Simulation summary

compound, symmetry, system, functional, "calculated direct gap E_g,dir [eV]"
C4H5N3S, No. 2, -, HSE06+D3(BJ), 5.050
AuCuBrI, P3m1, -, QSGW, 1.862
indium gallium aluminum arsenide (In2Ga3AlAs6), No. 21, "+3% biaxial strain in the (001) plane, other dimensions held", TM, 0.249
C8H8OSe2, No. 2, at 1 GPa, DD-r2SCANH, 3.554